crystal	system	method	remark	Gibbs energy change at 25 °C on going from the structure at the foot of the ωB97M-V barrier to the one at its top [kJ mol⁻¹]
H3PO4-mediated Si–Ge bond hydrolysis in SiH3–GeH3 (SiGe cluster model) in water	3 extra explicit H2O, [etchant] = 1 M, direct route, no adduct	B3LYP-D4/C-PCM	this method missed its lab check; ωB97M-V's barriers for Ge and SiGe are far above those from measured etch rates	131.7
F⁻-assisted H2O2 oxidation of the Si–H bond in Si(OH)3-H in water	microsolvated by 3 additional waters, 1 M etchant with its components preassociated, oxidation via a stepwise route	B3LYP-D4/C-PCM	this method missed its lab check	83.5
the aqueous cleavage of the Hf-O bond of Hf(OSiH3)2(OH)-OSiH3 (a cluster model of a silicate of Hf) by OH⁻	3 further explicit waters, etchant at 1 mol/L, hydrolysis	B3LYP-D4/C-PCM	this method missed its lab check; the metal has fewer neighbors than in many solids, so may react far more easily than its film; the metal may hold too few waters; ωB97M-V's barriers on metals are below measured ones; forms with a further bridge, which can be much lower, were left out	46.5
Si-C bond breaking by F⁻ in the water-solvated Si(OH)3-CH3 cluster model of a low-dielectric-constant organosilicate	6 additional explicit water molecules, 1 M etchant, associative mechanism	B3LYP-D4/C-PCM	this method missed its lab check	174.4
aqueous cleavage of the Si-N bond of Si(SiH3)3-NHSiH3 (a cluster model of silicon-rich nitride) by water	associative mechanism, in pure water, 3 extra water molecules treated explicitly	B3LYP-D4/C-PCM	this method missed its lab check; ωB97M-V's Si-N barriers are far below those from measured etch rates	117.0
aqueous Si(OSiH3)(OH)2-OSiH3 + OH⁻ reaction (Si–O cleavage, SiO2 cluster model)	4 additional explicit water molecules, 1 M etchant, associative mechanism	B3LYP-D4/C-PCM	this method missed its lab check	79.9
H3PO4-promoted hydrolytic Si-H bond rupture in the SiH2(GeH3)-H cluster of SiGe in water	3 extra explicit H2O, [etchant] = 1 M, direct route, no adduct	B3LYP-D4/C-PCM	this method missed its lab check	137.0
Si-N scission by HO2⁻(aq) (no O-O scission in the anion, SiCN modeled as the cluster Si(CH3)2(NH2)-NHSiH3)	3 additional explicit water molecules, 1 M etchant, associative mechanism	B3LYP-D4/C-PCM	this method missed its lab check; ωB97M-V's Si-N barriers are far below those from measured etch rates	90.3
wet-etch step in which HCl in water breaks the Zn-S bond of the ZnS cluster model Zn(OH)(H2O)2-SH	with 3 extra waters treated explicitly, 1 mol L⁻¹ preassembled etchant, metal first coordinates the incoming group	B3LYP-D4/C-PCM	this method missed its lab check; the metal has fewer neighbors than in many solids, so may react far more easily than its film; the metal may hold too few waters; ωB97M-V's barriers on metals are below measured ones	66.3
aqueous oxidation of the Si-Si bond of SiH(NH2)2-SiH3 (a cluster model of silicon-rich nitride) by peracetic acid	reactants plus 3 explicit H2O, etchant conc. 1 M, multistep oxidative route	B3LYP-D4/C-PCM	this method missed its lab check	31.3
hydrolysis of the Ge-H bond of GeH2(GeH3)-H (a cluster model of germanium) by water assisted by NH3 in aqueous solution	3 extra explicit H2O, [etchant] = 1 M, direct route, no adduct	B3LYP-D4/C-PCM	this method missed its lab check; ωB97M-V's barriers for Ge and SiGe are far above those from measured etch rates	152.5
SiH(SiH3)2-SiH3 + HO2⁻ reaction in water (Si–Si bond oxidation, silicon cluster model)	reactants plus 4 explicit H2O, etchant conc. 1 M, multistep oxidative route	B3LYP-D4/C-PCM	this method missed its lab check	57.8
the aqueous cleavage of the Si-N bond of Si(OSiH3)3-NHSiH3 (a cluster model of silicon oxynitride) by F⁻ with NH4⁺	3 further explicit waters, etchant at 1 mol/L, its parts already together, associative path	B3LYP-D4/C-PCM	this method missed its lab check; ωB97M-V's Si-N barriers are far below those from measured etch rates	70.1
the aqueous cleavage of the Sc-N bond of Sc(OH)2(H2O)-NHSc(OH)2(H2O) (a cluster model of ScN) by HF with H3O⁺	3 further explicit waters, etchant at 1 mol/L, its parts already together, a path on which the metal first binds the new group	B3LYP-D4/C-PCM	this method missed its lab check; the metal has fewer neighbors than in many solids, so may react far more easily than its film; the metal may hold too few waters; ωB97M-V's barriers on metals are below measured ones; forms with a further bridge, which can be much lower, were left out	49.6
aqueous-phase Ge–H bond breaking by the NH2O⁻ ion in Ge(GeH3)3-H (a molecular model of germanium)	3 extra explicit H2O, [etchant] = 1 M, direct route, no adduct	B3LYP-D4/C-PCM	this method missed its lab check; ωB97M-V's barriers for Ge and SiGe are far above those from measured etch rates	126.5
the aqueous cleavage of the Zr-N bond of Zr(OH)3-NHZr(OH)3 (a cluster model of the oxidised surface of a nitride of Zr) by H2O2 (keeping its O-O bond)	3 further explicit waters, etchant at 1 mol/L, a path on which the metal first binds the new group	B3LYP-D4/C-PCM	this method missed its lab check; the metal has fewer neighbors than in many solids, so may react far more easily than its film; the metal may hold too few waters; ωB97M-V's barriers on metals are below measured ones; forms with a further bridge, which can be much lower, were left out	43.4
the aqueous cleavage of the Si-O bond of Si(CH3)(OH)2-OSiH3 (a cluster model of a low-k organosilicate) by H3PO4	no further explicit waters, etchant at 1 mol/L, direct path with no adduct	B3LYP-D4/C-PCM	this method missed its lab check	104.2
the aqueous cleavage of the Ge-O bond of Ge(OH)3-OSiH3 (a cluster model of SiGe's oxide) by HF2⁻	no further explicit waters, etchant at 1 mol/L, associative path	B3LYP-D4/C-PCM	this method missed its lab check; with so few waters the barrier may be far off	25.3
rupture of the Si–N linkage upon HF2⁻ attack on SiF3–NHSi(NH2)3 (a molecular model of silicon nitride) in aqueous media	3 additional explicit water molecules, 1 M etchant, associative mechanism	B3LYP-D4/C-PCM	this method missed its lab check; another path, with a much lower barrier, may be taken instead; ωB97M-V's Si-N barriers are far below those from measured etch rates	42.8
aqueous-phase scission of the scandium–oxygen bond in ScF2(H2O)-OSc(OH)2(H2O) (a molecular model for Sc2O3) by the F⁻ ion	1 M etchant, 3 more waters treated explicitly, bond from the metal to the incoming group forms first	B3LYP-D4/C-PCM	this method missed its lab check; the metal has fewer neighbors than in many solids, so may react far more easily than its film; the metal may hold too few waters; ωB97M-V's barriers on metals are below measured ones; forms with a further bridge, which can be much lower, were left out	38.7
wet-etch step in which H2SO4 in water breaks the Ga-N bond of the GaN cluster model Ga(OH)2(H2O)-NHGa(OH)2(H2O)	with 3 extra waters treated explicitly, 1 mol L⁻¹ preassembled etchant, metal first coordinates the incoming group	B3LYP-D4/C-PCM	this method missed its lab check; the metal has fewer neighbors than in many solids, so may react far more easily than its film; the metal may hold too few waters; ωB97M-V's barriers on metals are below measured ones; forms with a further bridge, which can be much lower, were left out	69.3
Si–Ge bond cleavage in Si(GeH3)3-GeH3 (a cluster model of SiGe) by HF together with H3O⁺ in aqueous solution	extra explicit H2O: 3, etchant: 1 mol/L, preassociated, pathway: direct, no adduct	B3LYP-D4/C-PCM	this method missed its lab check; ωB97M-V's barriers for Ge and SiGe are far above those from measured etch rates	163.5
aqueous cleavage of the Si-O bond of SiF-O at a corner of the cube Si8O12, whose other corners bear H (a cluster model of SiO2) by HF with H3O⁺	associative route in 1 M pre-associated etchant with 3 extra explicit solvent waters	B3LYP-D4/C-PCM	this method missed its lab check	78.7
NH3-promoted hydrolytic Si-H bond rupture in the SiH2(GeH3)-H cluster of SiGe in water	3 additional explicit water molecules, 1 M etchant, associative mechanism	B3LYP-D4/C-PCM	this method missed its lab check	104.9
HF attack on the germanium model cluster GeH2(GeH3)-GeH3 with Ge–Ge bond rupture in aqueous solution	2 extra explicit H2O, [etchant] = 1 M, direct route, no adduct	B3LYP-D4/C-PCM	this method missed its lab check; ωB97M-V's barriers for Ge and SiGe are far above those from measured etch rates	182.6
NH3-mediated Si–Ge bond hydrolysis in SiH(GeH3)2–GeH3 (SiGe cluster model) in water	3 extra explicit H2O, [etchant] = 1 M, direct route, no adduct	B3LYP-D4/C-PCM	this method missed its lab check; ωB97M-V's barriers for Ge and SiGe are far above those from measured etch rates	95.8